{"compound": "MnNiGe", "space_group": "#194", "system": "moments aligned in the same direction", "method": "HSE06", "net magnetic moment μ [Bohr magnetons per atom]": 1.30}
{"compound": "SrRuTeO6", "space_group": "#149", "method": "PBEsol+SOC", "net magnetic moment μ [Bohr magnetons per atom]": 0.22}
{"compound": "CsIrF6", "space_group": "#166", "system": "+1.5% [0001] uniaxial strain, lateral dimensions fixed", "method": "r2SCAN", "net magnetic moment μ [Bohr magnetons per atom]": 0.25}
{"compound": "Co2ZnGa", "space_group": "I4/mmm", "method": "HISS", "net magnetic moment μ [Bohr magnetons per atom]": 0.00}
{"compound": "EuCa6", "space_group": "R-3", "method": "PBEsol", "net magnetic moment μ [Bohr magnetons per atom]": 1.07}
{"compound": "low-temperature orthorhombic La2NiO4", "method": "HSE06", "net magnetic moment μ [Bohr magnetons per atom]": 0.29}
{"compound": "Mn3GeN2", "space_group": "P63/mmc", "method": "r2SCAN", "net magnetic moment μ [Bohr magnetons per atom]": 1.84}
{"compound": "scheelite gadolinium arsenate", "method": "HSE12", "net magnetic moment μ [Bohr magnetons per atom]": 1.17}